First-principles data

(11$\bar{2}$0) TlMgCsCl$_{6}$ surface in P312, no. 149, 9.9 Å film; HLE16; EA 6.7 eV
Bi2SSe2 in Pnma, (001) surface, 5.8 Å film; DFT (PBEsol); EA 4.4 eV
(110) cubic BP surface, 9.6 Å film; r2SCAN meta-GGA; EA 5.0 eV
(11$\bar{2}$0) TiMgN$_{2}$ surface in R$\bar{3}$m, no. 166, 7.5 Å film; DFT-LDA; EA 4.0 eV
(111) MgBa$_{2}$H$_{6}$ surface in Fm$\bar{3}$m, no. 225, 13.8 Å film; DFT (PBEsol); EA 1.2 eV
Be2Y2SiO7 in P-421m, (100) surface, 10.9 Å film; r2SCAN meta-GGA; EA 1.2 eV
(11$\bar{2}$0) Zn$_{2}$CdS$_{2}$Te surface in P3m1, no. 156, 10.2 Å film; HISS; EA 3.6 eV
(100) Al$_{2}$GaAs$_{3}$ surface in Pmn2$_{1}$, no. 31, 4.0 Å film; r2SCAN meta-GGA; EA 3.6 eV
Cd2HgS3 in Cmc21, (100) surface, 18.6 Å film; DFT (PBEsol); EA 4.8 eV
(11$\bar{2}$0) OsCrKO$_{6}$ surface in P312, no. 149, 10.2 Å film; HSE06 hybrid DFT (remark: not the ground state; doubtful: this k-mesh is coarse for a metal); EA 5.8 eV
(100) Sn$_{2}$Pb$_{3}$S$_{4}$Se surface in I4mm, no. 107, 6.2 Å film; HSE06 hybrid DFT (remark: doubtful: the cells may differ in a second way, such as a distortion that only some of them made, so their differences needn't come from the stated change); EA 3.7 eV
(100) MnGe$_{4}$Se$_{5}$ surface in I4, no. 79, 8.7 Å film; DFT-LDA; EA 4.2 eV
NaN3 in R-3m, (10-10) surface, 8.4 Å film; LAK; EA 1.9 eV
(100) Mg$_{2}$BaAs$_{2}$ surface in I4/mmm, no. 139, 17.2 Å film; HISS+SOC; EA 3.2 eV
(11$\bar{2}$0) CrMgRbF$_{6}$ surface in P312, no. 149, 5.2 Å film; PBEsol+U; EA 4.5 eV
(010) Nb$_{2}$Fe$_{2}$O$_{7}$ surface in C2/m, no. 12, 8.1 Å film; r2SCAN meta-GGA; EA 4.1 eV